| Crystal | Space group | Theory | Result | experimental value |
|---|---|---|---|---|
| Ta2RhIrSn2 | F-43m | r2SCAN | density 12.62 g/cm³; energy above competing phases -1 meV/atom; cohesive energy 6.36 eV/atom | - |
| Mn2Tl15S3 | R-3m | r2SCAN+rVV10 | density 10.23 g/cm³; energy above competing phases 32 meV/atom; cohesive energy 2.82 eV/atom; states at Fermi level 0.41 per eV per atom | - |
| LiPO3 | Pbcm | r2SCAN+D4 | density 2.59 g/cm³ | LiPO3 (monoclinic, P2/c): density = 2.461 g/cm³ |
| rhombohedral Sb2Te3 | R-3m | r2SCAN+D4 | density 6.19 g/cm³; energy above competing phases -29 meV/atom | density = 6.5 g/cm³ (rhombohedral) |
| Sr2As2Te | I4/mmm | PBE | density 5.14 g/cm³; energy above competing phases 122 meV/atom; cohesive energy 3.36 eV/atom; states at Fermi level 0.31 per eV per atom | - |
| BiInSe3 | R3m | r2SCAN+rVV10 | density 6.85 g/cm³; energy above competing phases 4 meV/atom; cohesive energy 3.21 eV/atom | - |
| quadruple perovskite NaCu3V4O12 | - | r2SCAN | density 5.37 g/cm³; energy above competing phases 33 meV/atom; cohesive energy 5.31 eV/atom; states at Fermi level 0.24 per eV per atom | - |
| NdMg3 | P63/mmc | PBE | density 3.39 g/cm³; energy above competing phases 52 meV/atom; states at Fermi level 1.06 per eV per atom | - |
| Cs4K2Ni2O7 | C2/m | r2SCAN | density 4.25 g/cm³; cohesive energy 3.47 eV/atom | - |
| LaNi8 | C2/m | r2SCAN | density 8.55 g/cm³; energy above competing phases 108 meV/atom; cohesive energy 4.62 eV/atom; states at Fermi level 0.97 per eV per atom | - |
| RbTmS2 | R-3m | r2SCAN+rVV10 | density 5.07 g/cm³ | - |
| Li5Ni8Al5O18 | Cm | r2SCAN+U | density 4.95 g/cm³; energy above competing phases 44 meV/atom | - |
| Na2PdP | R3m | r2SCAN | density 3.97 g/cm³; cohesive energy 2.86 eV/atom; states at Fermi level 0.35 per eV per atom | - |
| HoAuSi | P63mc | PBE | density 10.59 g/cm³; energy above competing phases -63 meV/atom; states at Fermi level 0.38 per eV per atom | - |
| K2Np3O10 | I4/mmm | r2SCAN | density 7.10 g/cm³; cohesive energy 5.66 eV/atom | - |
| Cs2Ga2GeAs4 | Ibam | r2SCAN | density 4.84 g/cm³; energy above competing phases 0 meV/atom; cohesive energy 3.00 eV/atom | - |
| Li2OsF5 | I422 | r2SCAN | density 4.31 g/cm³; energy above competing phases 162 meV/atom; cohesive energy 4.33 eV/atom | - |
| BaO2 | P63/mmc | r2SCAN | density 4.75 g/cm³; cohesive energy 4.59 eV/atom | BaO2 (tetragonal, I4/mmm): density = 5.43 g/cm³ |
| CsLiF2 | Fd-3m | r2SCAN | density 4.18 g/cm³; energy above competing phases 96 meV/atom; cohesive energy 3.93 eV/atom | - |
| Gd2AgGa3 | P3m1 | r2SCAN | density 8.20 g/cm³; energy above competing phases 34 meV/atom; cohesive energy 3.84 eV/atom; states at Fermi level 0.21 per eV per atom | - |
| Co2MnSe4 | Fd-3m | r2SCAN | density 6.15 g/cm³; energy above competing phases 28 meV/atom; cohesive energy 3.74 eV/atom | - |
| Ca2Y2Te5 | P-3m1 | r2SCAN+rVV10 | density 4.95 g/cm³; energy above competing phases 42 meV/atom; cohesive energy 4.60 eV/atom | - |
| KNO3 | P-421m | PBE | density 2.18 g/cm³; energy above competing phases 26 meV/atom; cohesive energy 4.09 eV/atom | KNO3 (Pnma): density = 2.105 g/cm³, cohesive energy = 3.7396 eV per atom (enthalpy of atomisation at 298.15 K) |
| ErCl3 | R-3c | r2SCAN | density 4.12 g/cm³; energy above competing phases 20 meV/atom | ErCl3 (C2/m): density = 3.77 g/cm³ |